Calculated properties

Task: estimate the hybrid DFT (HSE06) result for orthorhombic Y₅AlN₆ (#65).
Answer: formation energy -1.57 eV per atom

Task: estimate the PET-MAD-S 1.6 (machine-learned potential) result for tetragonal CsKPdH₂ (#107).
Answer: formation energy -0.26 eV per atom

Task: estimate the DFT (PBEsol) result for orthorhombic BaLaAuS₂Se (#63).
Answer: formation energy -1.64 eV per atom

Task: estimate the BLYP result for In2Al3N3P2 (R3m) (remark: doubtful: it includes the strain energy of another functional's geometry).
Answer: formation energy -0.42 eV per atom

Q: What does DFT (r2SCAN) give for hexagonal Zr₂N₂Te (#194)?
A: The formation energy is -1.66 eV per atom.

Task: estimate the DFT (r2SCAN) result for BaMn2SbAs (I4mm) (remark: not the ground state; doubtful: it relaxed to a cell whose proportions differ from the given one's by over 8%).
Answer: formation energy -0.73 eV per atom

Q: What does DFT (PBEsol) give for orthorhombic Zr₂TaC₃ (#71)?
A: The formation energy is -0.89 eV per atom.

Q: What does DFT (LDA) give for rhombohedral Pb₃ZnS₂Te₂ (#160) (remark: doubtful: it includes the strain energy of another functional's geometry)?
A: The formation energy is -0.27 eV per atom.